Simulation summary

formula & symmetry & case & functional & remark & result \\
\hline
monoclinic ZrO2 & P21/c & Mn on Zr's site, charge +2, spin 1/2, about C1 symmetry & DD-PBE0 on HSE06 geometries & the ground state is unsure; may be spin-contaminated & net spin magnetization summed over all Mn sites 2.96 electrons; net spin magnetization summed over all O sites -2.04 electrons; net spin magnetization summed over all Zr sites 0.08 electrons \\
cassiterite (SnO$_{2}$) & - & Mn at the Sn position (MnSn), charge +1, spin 2, approx. C2v & DD-PBE0 on HSE06 geometries & - & net spin magnetization summed over all Mn sites 2.95 electrons; net spin magnetization summed over all O sites 1.04 electrons; net spin magnetization summed over all Sn sites 0.01 electrons \\